Simulation summary

melt-quenched amorphous InGaZnO4 (quench rate 3 K/ps), O atom (neighbours Ga at 1.87 Å (which has 4 O), Zn at 1.89 Å (4 O), Zn at 1.94 Å (4 O); 2.39 Å from the defect) at interstitial H (charge 0; as H on metal; nearest metals Zn at 1.8 Å, Ga at 2.2 Å, Zn at 2.4 Å, Zn at 2.6 Å and Ga at 2.7 Å); HSE06 on r²SCAN geometries (remark: a learned potential made the glass; this form is never the stable one in HSE06); integrated s spin density within the atom's PAW sphere: 0.004 electrons; p-electron spin moment of the atom within its PAW sphere: 0.124 electrons